Simulation summary

Calculations on Cs2CoI4 (Pnma, No. 62) with r²SCAN+U+rVV10 yield an energy above hull (E_hull) of 0.0 meV atom⁻¹, a ρ_calc of 4.39 g/cm³ and an E_form (SOC) of -1.172 eV/atom.